DFT results

Calculations on Al3Sr3N5 (P-1) with DFT-HSE06 yield a calculated bandgap of 3.4 eV. With DFT-HSE06, we obtain for BaP3 (C2/m) a calculated bandgap of 1.2 eV. Calculations on ZnCa4Se5 (R3m) with DFT-HSE06 yield a calculated bandgap of 2.5 eV. Calculations on HfSr16Ge7O32 (P1) (NM calculation) with r2SCANh yield a calculated bandgap of 5.2 eV. Calculations on Ti5Zn4GeO16 (Cm) with evGW0 yield a calculated bandgap of 4.7 eV. With r2SCAN+rVV10, we obtain for InPtSr (Pnma) a calculated bandgap of 0.0 eV. With DFT-HSE06, we obtain for CrGa11Se30 (P1) a calculated bandgap of 1.4 eV. Calculations on Dy2Se3 (Fddd) with DFT-HSE06 (remark: 4f levels left out) yield a calculated bandgap of 2.1 eV. Calculations on Ga7BN8 (Cm) with DFT-HSE06 yield a calculated bandgap of 3.4 eV. With evGW0, we obtain for Zn3TeS2 (Cc) a calculated bandgap of 3.1 eV. With r2SCAN+rVV10, we obtain for WLa2SrO7 (P2_1/c) a calculated bandgap of 3.2 eV. Calculations on TiZr3Pb4O12 (Pm) with DFT-HSE06 yield a calculated bandgap of 3.9 eV. With DFT-HSE06, we obtain for SnGa4Sb2Te (I-42m) a calculated bandgap of 0.7 eV. With G0W0 with spin-orbit coupling, we obtain for PbS3 (Aea2) a calculated bandgap of 1.5 eV. With r2SCANh, we obtain for Zn4Hg4Mg7PbS16 (I-4) (NM calculation) a calculated bandgap of 1.4 eV. Calculations on WC-type VN with DFT-PBEsol yield a calculated bandgap of 0.0 eV. When VN (NaCl type, Fm-3m) is measured, the band gap is 0 eV (a metal, no gap). With DFT-HSE06, we obtain for ordered Hg0.25Zn0.75S (P-43m) a calculated bandgap of 2.4 eV. Calculations on In3CuSb2Te2 (Cm) with DFT-HSE06 yield a calculated bandgap of 0.5 eV. With DFT-HSE06, we obtain for TbAlSn2O7 (P21/c) (remark: 4f levels left out) a calculated bandgap of 4.0 eV. Calculations on ZrSi2O6 (C2/c) with HSE06 with spin-orbit coupling yield a calculated bandgap of 6.8 eV. With TASK, we obtain for GaSbO4 (Cmmm) a calculated bandgap of 2.6 eV. With evGW0, we obtain for Ga2ZnO4 (R-3) a calculated bandgap of 5.2 eV. With DFT-HSE06, we obtain for ZrLuCN (P4/mmm) a calculated bandgap of 0.0 eV. Calculations on Ba2MnSe3 (Pnma) with DFT-HSE06 yield a calculated bandgap of 2.5 eV.